Simulation summary

With hybrid DFT (HSE06), we obtain for Zn₃H₂I₄ (C2/c) a calculated least direct gap of 3.89 eV, a calculated band gap with spin-orbit coupling of 3.45 eV, a density of 3.93 g/cm³ and an energy above competing phases of 45 meV/atom.
With r²SCAN+rVV10, we obtain for CrMoSe4 (Pm) a bulk modulus of 43 GPa.
With DFT (r2SCAN), we obtain for Nb₃W (103) (P4/mmm) a work function of 3.99 eV.
With r²SCAN0, we obtain for Cs₄Al₂O₄(O₂) (C2) a calculated band gap of 4.35 eV.